KMnVF₆ (No. 74) / PBE+U / largest spin moment on one atom 4.670 μB
RbFeF4 (P4/mmm) / PBEsol / largest spin moment on one atom 3.755 μB
K2CuF4 (P21/c) / r2SCAN / largest spin moment on one atom 0.744 μB
Eu₂FeSb₂ (No. 186) / PBE+U / largest spin moment on one atom 6.740 μB